| compound | symmetry | theory | N(E) within ~0.4 eV of EF [states/eV per atom] | electron spin polarization in an energy window around EF [%] | highest spin magnetic moment among all atomic sites [μ_B] | expt. |
|---|---|---|---|---|---|---|
| Nb2TiVO8 | Cm | PBE | 0.396 | 52.41 | 1.684 | - |
| orthorhombic copper sulfate | Pmn21 | PBE | 0.240 | -29.03 | 0.559 | CuSO4 (CuSO4 type, Pnma): ordered moment = 0.8 μB (for Cu, neutron diffraction) |